Calculated properties

formula & symmetry & method & calculated band gap [eV] \\
\hline
monoclinic V$_5$Ta & P2/m, No. 10 & MVS & 0.00 \\